{"compound": "Zr2TiNi4Sb4", "space_group": "I-42m", "method": "r²SCAN", "average second-order on-site IFC of Zr atoms [N/m]": 209, "average second-order on-site IFC of Ti atoms [N/m]": 144, "average second-order on-site IFC of Ni atoms [N/m]": 144, "average second-order on-site IFC of Sb atoms [N/m]": 172}
{"compound": "LiPrSn", "space_group": "P63mc", "method": "r²SCAN", "remark": "may be too low, without LO-TO splitting", "ω_max [cm⁻¹]": 397}